PET-OMAD-S (machine-learned potential) predicts that W2B3 (space group Imm2) has a V/N of 9.6 Å^3/atom.
HSE06 gives IrCuS2 (space group C2/m) a lattice constant a of 12.42 Å, a b of 3.566 Å, a c lattice constant of 6.278 Å, a theoretical density of 7.874 g/cm^3, a ⟨dNN⟩ of 2.276 Å and a conventional unit-cell parameter β of 103.9 °.
SOGGA predicts that the (11-20) surface plane of Ni2Pd3Co2 (space group R3m) (6.5 Å thick) has an E_vac − EF of 4.54 eV.
LDA+U gives the (010) surface of SrAgCrTe3 (space group P21/m) (8.4 Å film) (remark: doubtful: it includes the strain energy of another functional's geometry) a surface energy per unit area of 0.64 J m-2.